Calculated properties

According to DFT-HSE06, the Al(C) defect in cubic carbon (space group Fd-3m) (charge 0, spin 1/2, about C3v symmetry, nucleus: C with 3 C at 1.49 to 1.50 Å and 1 Al at 1.84 Å, with the most spin) has a ¹³C Fermi contact term a of 44.9 MHz, a ¹³C anisotropic hyperfine parameter b (A∥ = a + 2b) of 43.1 MHz, a N↑ − N↓ in the atom's Voronoi cell of 0.346 electrons, a net s-electron spin within the atom's projector augmented-wave sphere of 0.014 electrons and a net p-electron spin within the atom's projector augmented-wave sphere of 0.232 electrons.
At the PBEsol on HSE06 geometries level, the (O(i)–O(C)) defect complex in 4H-silicon carbide (space group P63mc) (4H polytype, charge +1, spin 1/2, on the hexagonal site of C, about Cs symmetry, nucleus: C with 4 Si at 1.87 to 1.89 Å, 4.68 Å from the atom with the most spin) (remark: this charge is never the stable one) shows a ¹³C Fermi contact term a of 18.9 MHz, a ¹³C anisotropic hyperfine parameter b (A∥ = a + 2b) of 1.73 MHz and a N↑ − N↓ in the atom's Voronoi cell of 0.019 electrons.
At the PBEsol on HSE06 geometries level, B on Si's site next to C on O's site in alpha-quartz SiO2 (space group P3221) (charge -1, spin 1, about C1 symmetry, nucleus: C with 1 B at 1.59 Å and 1 Si at 1.78 Å, part of the defect and with the most spin) shows a ¹³C Fermi contact term a of 72.1 MHz, a ¹³C anisotropic hyperfine parameter b (A∥ = a + 2b) of -35.1 MHz and a N↑ − N↓ in the atom's Voronoi cell of 1.602 electrons.